{"formula": "rhombohedral AlInAsSb", "sg": "R3m, no. 160", "case": "substitutional Ge impurity at the Al site (Ge(Al)), 1 out of 7", "xc": "WC", "remark": "doubtful: it includes the strain energy of another functional's geometry", "substitution energy [eV]": 1.3}
{"formula": "Rh5Sn3", "sg": "Cmmm", "case": "Sb substituting for Sn (8-fold site), 1 in 12", "xc": "MACE-MPA-0 (machine-learned potential)", "substitution energy [eV]": 0.2}
{"formula": "orthorhombic CuBa2O3", "sg": "Immm, no. 71", "case": "substitutional Y impurity at the Ba site (Y(Ba)), 1 out of 10", "xc": "vdW-DF2", "remark": "doubtful: it includes the strain energy of another functional's geometry", "substitution energy [eV]": -1.9}
{"formula": "orthorhombic RhPd3Y2Ge4", "sg": "C222, no. 21", "case": "substitutional In impurity at the Pd site (In(Pd)) (4-fold site), 1 out of 9", "xc": "r2SCAN meta-GGA", "substitution energy [eV]": 1.5}
{"formula": "tetragonal GaAuBa4", "sg": "P4/mmm, no. 123", "case": "substitutional La impurity at the Ba site (La(Ba)) (next to 5 Ba and 4 Ga), 1 out of 16", "xc": "AM05", "remark": "doubtful: it includes the strain energy of another functional's geometry", "substitution energy [eV]": 0.1}
{"formula": "trigonal Cu2Fe2Zr3P4", "sg": "P-3m1, no. 164", "case": "substitutional Hf impurity at the Zr site (Hf(Zr)) (next to 6 Cu and 6 P), 1 out of 9", "xc": "r2SCAN meta-GGA", "substitution energy [eV]": 0.5}
{"formula": "tetragonal Co8W", "sg": "I4/mmm, no. 139", "case": "substitutional Ir impurity at the Co site (Ir(Co)) (next to 10 Co and 2 W), 1 out of 24", "xc": "SevenNet-0 (machine-learned potential)", "substitution energy [eV]": 0.1}
{"formula": "triclinic AlGa6As4Sb3", "sg": "P1, no. 1", "case": "substitutional P impurity at the As site (P(As)) (site 2 of 4), 1 out of 8", "xc": "r2SCAN meta-GGA", "substitution energy [eV]": 0.0}
{"formula": "orthorhombic Mg3Ba4", "sg": "Cmmm, no. 65", "case": "substitutional Pb impurity at the Mg site (Pb(Mg)), 1 out of 12", "xc": "DFT-LDA", "remark": "doubtful: it includes the strain energy of another functional's geometry", "substitution energy [eV]": -1.2}
{"formula": "1T-ZrTe2", "case": "substitutional Rh impurity at the Zr site (Rh(Zr)), 1 out of 9", "xc": "rev-vdW-DF2", "substitution energy [eV]": 2.3}
{"formula": "orthorhombic ZnAg2I4", "sg": "Pmn2_1, no. 31", "case": "substitutional Ga impurity at the Zn site (Ga(Zn)), 1 out of 4", "xc": "PET-OMat-S (machine-learned potential)", "substitution energy [eV]": 1.0}
{"formula": "Heusler GaMnCo2", "sg": "Fm-3m, no. 225", "case": "substitutional Cd impurity at the Mn site (Cd(Mn)), 1 out of 8", "xc": "SevenNet-l3i5 (machine-learned potential)", "substitution energy [eV]": 2.0}